DFT results

Hg2Cd2ZnTe5 (space group I-4m2), (100) surface by HSE06, as a correction to r2SCAN+rVV10 => ionisation energy by HSE06 5.36 eV, electron affinity by HSE06 4.39 eV
KDyO2 (space group R-3m), (10-14) surface, atoms: as cut by HSE06, as a correction to r2SCAN+rVV10 (remark: 4f levels left out) => ionisation energy by HSE06 5.51 eV, electron affinity by HSE06 -0.01 eV
Cs2ZrO3(110) slab (space group Cmcm) by HSE06, as a correction to r2SCAN+rVV10 => ionisation energy by HSE06 4.13 eV, electron affinity by HSE06 at the most stable face -1.29 eV
wurtz-stannite Ag2CdGeS4(010) slab, atoms: as cut by HSE06, as a correction to r2SCAN+rVV10 => ionisation energy by HSE06 5.55 eV, electron affinity by HSE06 3.68 eV
LaGaO3(110) slab (space group Pm-3m) by HSE06, as a correction to r2SCAN (remark: the crystal distorts in a learned potential) => ionisation energy by HSE06 7.38 eV, electron affinity by HSE06 2.65 eV
Zn3BeTe4(110) slab (space group P-43m) by HSE06, as a correction to r2SCAN+rVV10 => ionisation energy by HSE06 5.61 eV, electron affinity by HSE06 at the most stable face 2.85 eV
Mg2Si2AsP3(11-1) slab (space group C2) by HSE06, as a correction to r2SCAN+rVV10 => ionisation energy by HSE06 5.79 eV, electron affinity by HSE06 3.90 eV
Bi2Se2S (space group R-3m), (0001) surface, against: InP by HSE06, as a correction to r2SCAN+rVV10 => ionisation energy by HSE06 5.74 eV, electron affinity by HSE06 5.08 eV